Hf₆ZrTi₂ (10-10) surface in #191, 12.6 Å film by PET-OMAD-S (machine-learned potential) → surface formation energy 2.02 J m-2
NbV₆Mo₂, (001) slab, about 9 Å thick (on the ordered crystal's own axes), with Ti for the outermost V by PBEsol → work function φ 3.38 eV
MoRu₄Co (11-20) surface in #187, 8.1 Å film by vdW-DF2 → work function φ 4.26 eV
Sr₄Ir₂O₉ in #164 by v2-sregTM → net magnetization 0.27 μB per atom
rhombohedral moly disulfide by HISS → calculated widest gap in the density of states around E_F 1.460 eV, calculated electronic gap between occupied and empty levels 1.460 eV
In₃Al₂P₄Sb (11-20) surface in #160, 4.1 Å film by HSE06 → CBM depth below vacuum 3.42 eV
K2AgVS4 in Fddd by r2SCAN → formation energy -1.14 eV atom⁻¹
ScRhCuAl (110) surface in #216, 10.9 Å film by PBEsol → surface formation energy 1.54 J m-2
Cu₄PbGeS₄Se₂ in #8 by PET-OMat-S (machine-learned potential) → average volume per atom 21.2 Å^3/atom
Hf2PdGe2 in P4/mbm, As substituting for Ge, 1 in 12 by r2SCAN+D3(BJ) → N(E) within ~0.4 eV of E_F 0.366 states/eV per atom
Sr₂SO₅ in #5 by HSE06 (remark: doubtful: it includes the strain energy of another functional's geometry) → formation energy -1.66 eV atom⁻¹
Ga2Al4As3Sb3 in Pm, neutral Al-on-As antisite (site 1 of 3), 24-atom cell, from the pure elements by r2SCAN+D3(BJ)-ATM (remark: doubtful) → ΔE_f 2.52 eV
TiW₃ (010) surface in #71, 4.4 Å film by r2SCAN+SOC → work function φ 4.65 eV
Fe₃Al₂B₂ (100) surface in #65, 7.2 Å film by r2SCAN → N(E) within ~0.2 eV of E_F 0.403 states/eV per atom, spin polarization near E_F -7.53 %, maximum spin magnetic moment on a single atom 3.028 μB
Mo2V2S5Te3 in P3m1 by r2SCAN → N(E) within ~0.4 eV of E_F 0.314 states/eV per atom, spin polarization near E_F -2.39 %, maximum spin magnetic moment on a single atom 1.149 μB
Cs₂ZnSnTe₂Se₂ in #5 by GAM → directionally averaged hole effective mass (harmonic mean) 0.700 m_e, energy of mixing ΔE_mix (reference states: Cs₂ZnSnTe₄ and Cs₂ZnSnSe₄, both in space group I-42m) 12.29 meV per atom
stannite copper cadmium germanium sulfide by r2SCAN → calculated band gap E_g 0.77 eV; vs measured: Cu2CdGeS4 (wurtz-stannite, Pmn21): band gap = 2.0 eV (300 K, average or recommended value)
Na₄CdAs₂ (11-20) surface in #166, 10.2 Å film by HSE06 → average nearest-neighbor distance 2.726 Å, slab thickness between the outermost nuclei 7.721 Å, shortest interatomic contact 2.486 Å
rubidium tellurate in #139, neutral H interstitial (Hᵢ), 35-atom cell, from the pure elements by r2SCAN+D3(BJ) → ΔE_f 0.24 eV
Ti₂VSi₂Ge in #65 by PBEsol → bulk modulus K 148 GPa
ScPd₁₂Sn₃ in #123, neutral missing Sn atom (v_Sn) (site 1 of 2), 32-atom cell by PBEsol+DMFT → maximum PM-phase persistent d-shell moment 0.022 μB, maximum instantaneous local moment of a d shell 0.656 μB
RhCo in I41/amd by LDA → N(E) within ~0.2 eV of E_F 1.645 states/eV per atom, mean Fermi velocity ⟨v_F⟩ 3.011 10⁵ m/s, spin polarization near E_F -0.89 %, maximum spin magnetic moment on a single atom 1.115 μB
Mg₃La₄Zn in #123, neutral missing La atom (v_La) (14-fold site), 32-atom cell by SG4 → N(E) within ~0.4 eV of E_F 1.091 states/eV per atom
UNi2In in Fm-3m by LDA → N(E) within ~0.2 eV of E_F 1.452 states/eV per atom, mean Fermi velocity ⟨v_F⟩ 1.932 10⁵ m/s
YRhPO (100) surface in #129, 11.7 Å film by PBEsol → calculated band gap E_g 0.00 eV
LaAu₉Zn₃ in #2, neutral Au interstitial (Auᵢ), 26-atom cell, from the pure elements by r2SCAN+SOC (remark: doubtful: it includes the strain energy of another functional's geometry) → ΔE_f 1.30 eV
half-Heusler ZrPdGe, Nb atom occupying a Zr lattice site (Nb_Zr), 1 in 8 by HSE06 → calculated widest gap in the density of states around E_F 0.914 eV, calculated electronic gap between occupied and empty levels 0.000 eV
zirconium(IV) fluoride (001) surface in #14, 3.8 Å film by sX-LDA → calculated direct band gap 7.136 eV
Ce4Rh12Si in Im-3m, neutral Rh vacancy (9-fold site), 34-atom cell by r2SCAN → largest displacement of a host atom 0.333 Å
RuCo₂Ni₃Al₆ in #25, neutral Ru-on-Co antisite (Ru_Co) (next to 8 Al, 3 Co and 3 Ni), 24-atom cell by PBEsol (remark: doubtful) → cell spin magnetic moment 0.000 μB, maximum spin magnetic moment on a single atom 0.000 μB
Sc3Pd2In3 in P-62m, neutral Pd vacancy, 24-atom cell by PBEsol+DMFT → maximum PM-phase persistent d-shell moment 0.013 μB, maximum instantaneous local moment of a d shell 0.754 μB
MgBePbGeP₄ in #82 by SG4 → average volume per atom 21.0 Å^3/atom